Calculated properties

Crystal, Theory, Centroid of the Mn-projected phonon DOS [cm-1], Centroid of the Sn-projected phonon DOS [cm-1], Centroid of the Se-projected phonon DOS [cm-1]
olivine-type Mn2SnSe4, r2SCAN+rVV10, 128, 144, 137